{"formula": "YIrGe2", "sg": "Immm", "xc": "DFT-r2SCAN", "ΔE_f [eV atom⁻¹]": -0.9}
{"formula": "AgInSnTe4", "sg": "I-4", "xc": "r2SCAN+rVV10", "ΔE_f [eV atom⁻¹]": -0.3}
{"formula": "TiNbNi", "sg": "Fddd", "xc": "DFT-r2SCAN", "electronic DOS at the Fermi energy [per eV per atom]": 0.91}
{"formula": "TiNi6Zn", "sg": "P4/mmm", "xc": "DFT-r2SCAN", "volume dependence of the magnetic moment, ∂ln m/∂ln V": 1.52, "incompressibility K [GPa]": 202}